Computed values

ordered Ga$_{0.2}$Al$_{0.8}$Sb [Imm2], biaxially strained by +0.75% in the (100) plane
functional: PET-MAD-S 1.6 (machine-learned potential)
volume: 30 Å³/atom